- clean W(110), HfCl4 adsorbed on a full inhibitor layer of thiophene (bound by thiophene → C4H4S*; 2.7 per nm²), less one molecule per cell,, 1.48 nm² cell: rev-vdW-DF2//r²SCAN+rVV10 (remark: not checked against measurements) molecular adsorption energy (negative if bound) -2.31 eV
- clean Ru(0001), (cyclopentadienyl)tris(dimethylamido)hafnium adsorbed on a full inhibitor layer of 3-hexyne (bound by hexyne → C6H9* + ½ H2; 3.2 per nm²), 1.57 nm² cell: r²SCAN+rVV10 (remark: not checked against measurements) molecular adsorption energy (negative if bound) -0.86 eV
- amorphous HfO2 with 6.7×10¹⁴ OH/cm², tricarbonyl(trimethylenemethane)ruthenium adsorbed on a full inhibitor layer of 3-hexyne (bound by hexyne + H* → C6H11*; 2.5 per nm²), less one molecule per cell,, 1.19 nm² cell: r²SCAN+rVV10 (remark: not checked against measurements; one patch of a glass that a learned potential made) molecular adsorption energy (negative if bound) -0.79 eV
- bare Mo(110), bis(ethylbenzene)molybdenum adsorbed on a full inhibitor layer of (dimethylamino)trimethylsilane (bound by SiMe3(NMe2) → SiC5H14N* + ½ H2; 2.0 per nm²), less one molecule per cell,, 1.54 nm² cell: r²SCAN+rVV10 (remark: not checked against measurements; a structure isn't fully relaxed) molecular adsorption energy (negative if bound) -3.22 eV
- amorphous Si2N2O with 1.7 NH2, 3.4 OH and 3.4 NH per nm², GeH4 adsorbed, 1.18 nm² cell: optB88-vdW//r²SCAN+rVV10 (remark: not checked against measurements; one patch of a glass that a learned potential made; the slab has a lower form) molecular adsorption energy (negative if bound) -0.34 eV
- amorphous SiO2 with 4.1×10¹⁴ OH/cm², MoO2Cl2 adsorbed on a full inhibitor layer of (3-aminopropyl)triethoxysilane (bound by APTES + H* → SiC7H18NO2* + C2H6O; 1.4 per nm²), 1.45 nm² cell: optB88-vdW//r²SCAN+rVV10 (remark: not checked against measurements; one patch of a glass that a learned potential made; the slab has a lower form) molecular adsorption energy (negative if bound) -1.02 eV
- clean TiN(100) surface, SiH2I2 adsorbed, 1.16 nm² cell: optB88-vdW//r²SCAN+rVV10 (remark: not checked against measurements) molecular adsorption energy (negative if bound) -2.39 eV
- non-crystalline Si3N4 with 4.3 surface NH2 and 4.3 surface NH per square nanometer, bis(ethylcyclopentadienyl)ruthenium adsorbed on a full inhibitor layer of acetylacetone (enol) (bound by Hacac + NH2* → C5H7O2* + NH3; 3.4 per nm²), 1.16 nm² cell: HSE06-D3(BJ)//r²SCAN+rVV10 (remark: not checked against measurements; one patch of a glass that a learned potential made; the slab has a lower form) molecular adsorption energy (negative if bound) -0.76 eV
- amorphous Al2O3 with 7.2 OH per nm², MoCl5 adsorbed on a full inhibitor layer of 1-octanethiol (bound by OctSH + OH* → C8H17S* + H2O; 4.5 per nm²), less one molecule per cell,, 1.11 nm² cell: rev-vdW-DF2//r²SCAN+rVV10 (remark: not checked against measurements; includes a rearrangement of the surface; one patch of a glass that a learned potential made; the slab has a lower form) molecular adsorption energy (negative if bound) -1.12 eV
- bare Cu(111), (diisopropylamino)silane adsorbed on a full inhibitor layer of butanethiol (bound by BuSH → C4H9S* + ½ H2; 6.1 per nm²), 1.48 nm² cell: rev-vdW-DF2//r²SCAN+rVV10 (remark: not checked against measurements) molecular adsorption energy (negative if bound) -0.35 eV
- amorphous TiO2 with 4.1×10¹⁴ OH/cm², MoO2Cl2 adsorbed on a full inhibitor layer of butanethiol (bound by BuSH + OH* → C4H9S* + H2O; 2.7 per nm²), less one molecule per cell,, 1.46 nm² cell: ωB97M-V//r²SCAN+rVV10 (remark: not checked against measurements; includes a rearrangement of the surface; one patch of a glass that a learned potential made) molecular adsorption energy (negative if bound) -1.52 eV